ionic dissociation of C3H7NO2 in liquid H2O yielding C3H6NO2⁻ + H⁺, ligand, in any protonation state: β-alaninate by ωB97M-V/SMD//B3LYP-D4 with no outer waters and a literature proton hydration energy (remark: this method missed its lab check; the method's mean absolute error on like measurements is 3.0 log units) => pKa (25 °C) 10.1, standard-state reaction Gibbs free energy (25 °C) 57.7 kJ mol⁻¹
acid dissociation [YCl(H2O)7]²⁺ ⇌ [YCl(OH)(H2O)6]⁺ + H⁺ in water by PBE0-D3(BJ)/SMD//B3LYP-D4 with no outer waters and a literature proton hydration energy (remark: the same calculation in ωB97M-V/SMD missed its lab check; the method's mean absolute error on like measurements is 4.1 log units) => pKa (25 °C) 9.6
acid dissociation [Ru(OH)(H2O)5]⁺ ⇌ [Ru(OH)2(H2O)4] + H⁺ in water by r²SCAN-D4/SMD//B3LYP-D4 with no outer waters and a literature proton hydration energy (remark: the same calculation in ωB97M-V/SMD missed its lab check; the method's mean absolute error on like measurements is 4.0 log units) => pKa (25 °C) 12.3
H⁺ dissociation from aqueous [CoF3(H2O)3]⁻ to form [CoF3(OH)(H2O)2]²⁻ by PBE0-D3(BJ)/SMD//B3LYP-D4 with 12 explicit outer waters (remark: the same calculation in ωB97M-V/SMD missed its lab check; the method's mean absolute error on like measurements is 2.2 log units) => pKa (25 °C) 14.6